compound & system & theory & remark & dissociation energy at 0 K [eV] \\
\hline
gas-phase dissociation MgCl(OEt)⁻ → MgCl + OEt⁻ & - & ωB97M-V//ωB97X-D3(BJ) & not checked against measurements & 3.07 \\
gas-phase dissociation Zr(MeCp)2Me(OMe)⁺ → Zr(MeCp)2Me⁺ + OCH3 & - & ωB97M-V//ωB97X-D3(BJ) & not checked against measurements & 2.50 \\
Co(O)H⁻(g) → CoH(g) + O⁻(g) & - & ωB97M-V//ωB97X-D3(BJ) & not checked against measurements; unsure, as CCSD(T) disagrees & 4.59 \\
gas-phase dissociation Co(CO)(NO)(NCMe)⁺ → Co(CO)(NCMe)⁺ + NO & NCMe: acetonitrile & ωB97M-V//ωB97X-D3(BJ) & not checked against measurements; spin-contaminated & 0.75 \\
gas-phase dissociation SiH3(SiMe3)⁺ → SiH3⁺ + SiMe3 & - & ωB97M-V//ωB97X-D3(BJ) & not checked against measurements & 2.81 \\
gas-phase dissociation GaMe2Br⁺ → GaMe2 + Br⁺ & - & ωB97M-V//ωB97X-D3(BJ) & not checked against measurements & 6.45 \\
the gas-phase dissociation ZrCl3(O2CH)⁻ → ZrCl3⁻ + O2CH & - & ωB97M-V//ωB97X-D3(BJ) & not checked against measurements; a ground state's spin is unsure & 5.40 \\
the gas-phase dissociation SFBr⁻ → SBr + F⁻ & - & ωB97M-V//ωB97X-D3(BJ) & not checked against measurements & 2.03 \\
dissociation of gaseous MnH(CO)$_2$⁻ into MnH(CO)⁻ and CO & - & ωB97M-V//ωB97X-D3(BJ) & not checked against measurements; spin-contaminated & 1.09 \\
CoOCl⁺ → Cl⁺ + CoO in the gas phase & - & ωB97M-V//ωB97X-D3(BJ) & not checked against measurements; the double hybrid and the other functionals disagree; a ground state's spin is unsure & 5.79 \\
gas-phase dissociation ScCl2(OEt)⁺ → ScCl2 + OEt⁺ (rearranged) & - & ωB97M-V//ωB97X-D3(BJ) & not checked against measurements; unsure, as CCSD(T) disagrees & 1.40 \\
the gas-phase dissociation MgCl(NHMe)⁻ → Mg(NHMe) + Cl⁻ & - & ωB97M-V//ωB97X-D3(BJ) & not checked against measurements & 1.90 \\